Compound; Symmetry; System; Method; Remark; Result
ordered Ta0.25Nb0.75Co; I4mm; -; LDA; doubtful: it includes the strain energy of another functional's geometry; E_f -0.07 eV per atom
HfSSe; -; 2D form, two monolayers in the same orientation, selenium above hafnium; LDA (VWN); -; calculated smallest valence-to-conduction band gap at the same k-point 1.420 eV
SnNiLaN; P4/nmm; -; r2SCAN+rVV10; -; electronic DOS in a window of about ±0.4 eV centered on the Fermi energy 0.390 states/eV per atom
Al2PtCuCo; Pmm2; 1:1 superlattice; v2-sregTM; -; electronic DOS in a window of about ±0.4 eV centered on the Fermi energy 0.521 states/eV per atom